Calculated properties

1. Sr₅Al₂Sb₆ [No. 55], temperature: 300, bands: hse06, carriers: electrons, doping: 19: strained cells' stresses (r2SCAN+rVV10) longitudinal modulus, as AMSET was given it 76 GPa
2. Pb₄Te₂SeS [No. 166], temperature: 300, bands: hse06, carriers: electrons, doping: 19: strained cells' stresses (r2SCAN+rVV10) longitudinal modulus, as AMSET was given it 88 GPa